Simulation summary

Calculations on LaPtAu (Pnma) with r²SCAN+rVV10 yield an energy of formation of -1.01 eV per atom.
Calculations on RuPSe (P21/c) with r2SCAN yield an energy of formation of -0.70 eV per atom.
With r²SCAN+rVV10, we obtain for GdOI (P4/nmm) an energy of formation of -3.00 eV per atom.
With PBE, we obtain for LiBeN (P63/mmc) an energy of formation of -0.83 eV per atom.
Calculations on Na6ZnSe4 (P63mc) with r²SCAN+rVV10 yield an energy of formation of -1.20 eV per atom.
With r2SCAN, we obtain for elpasolite Cs2KScCl6 (Fm-3m) an energy of formation of -2.42 eV per atom.
Calculations on palmierite-type Ba3Nb2O8 with r2SCAN yield an energy of formation of -3.17 eV per atom.
Calculations on NaAcSe2 (P-3m1) with r²SCAN+rVV10 yield an energy of formation of -1.92 eV per atom.
Calculations on KCoSnO4 (P2/m) with r²SCAN+U yield an energy of formation of -1.67 eV per atom.
With r2SCAN, we obtain for Ti2CN (P4/mmm) (no spin) an energy of formation of -1.50 eV per atom.
Calculations on Fr5Pb2F9 (I4/mmm) with r2SCAN yield an energy of formation of -2.70 eV per atom.
Calculations on BaCu2O2 (I-42d) with r2SCAN yield an energy of formation of -1.45 eV per atom.
With r²SCAN+U, we obtain for CuFeF4 (P21/c) an energy of formation of -2.16 eV per atom.
With r²SCAN+rVV10, we obtain for RbTlBr3 (C2) an energy of formation of -1.17 eV per atom.
With r2SCAN, we obtain for Ca4Bi2Se2S5 (R-3m) an energy of formation of -1.67 eV per atom.
With r2SCAN, we obtain for La2TiTaN5 (P4mm) an energy of formation of -1.61 eV per atom.
With r2SCAN, we obtain for InAlO3 (R3m) an energy of formation of -2.54 eV per atom.
With HSE06, we obtain for CaY2HfO6 (Cmm2) an energy of formation of -3.29 eV per atom.
Calculations on W4IrBC3 (P63mc) with r2SCAN yield an energy of formation of -0.18 eV per atom.
Calculations on PaRhP (P-3m1) with r2SCAN yield an energy of formation of -1.26 eV per atom.
Calculations on W2NiB3 (Cmcm) with r2SCAN yield an energy of formation of -0.28 eV per atom.
Calculations on LuHfO3F (P21) with HSE06 yield an energy of formation of -3.76 eV per atom.
Calculations on MgZnGeSe4 (I-4) with r²SCAN+rVV10 yield an energy of formation of -0.76 eV per atom.
With r²SCAN+rVV10, we obtain for Rb5I4Br (P-6m2) an energy of formation of -1.74 eV per atom.
With r²SCAN+U, we obtain for Cs2LiMnO4 (Cmc21) an energy of formation of -1.89 eV per atom.
Calculations on Ni3Ga2Se2 (R-3m) with r2SCAN yield an energy of formation of -0.27 eV per atom.
Calculations on RbLa2CuS6 (C2/m) with r²SCAN+rVV10 yield an energy of formation of -1.59 eV per atom.
With HSE06, we obtain for KPtBi (P63/mmc) (no spin) an energy of formation of -0.23 eV per atom.
Experiment gives InCl (α) a formation enthalpy of -186.19 kJ/mol (298 K). With r²SCAN+rVV10, we obtain for InCl (P4/nmm) an energy of formation of -0.98 eV per atom.
With r²SCAN+rVV10, we obtain for RbAsCl4 (P-1) an energy of formation of -1.34 eV per atom.
With PBE, we obtain for Na2CoS2 (Ibam) an energy of formation of -0.76 eV per atom.
With r²SCAN+rVV10, we obtain for TlZn3PS3 (R3m) an energy of formation of -0.61 eV per atom.